Simulation summary

Within MS2, monoclinic ordered Cd0.8Zn0.2Se0.8S0.2 in Cm (remark: doubtful: it includes the strain energy of another functional's geometry) is found to have an energy of mixing from Cd4ZnS5 and Cd4ZnSe5 in the Cm structure of 6.738 meV/atom.